First-principles data

Hf2Cu2SnSiAsP (I212121) by PBEsol → mixing energy relative to Hf2Cu2SnSiAs2 and Hf2Cu2SnSiP2 in the P-4m2 structure 4.938 meV atom⁻¹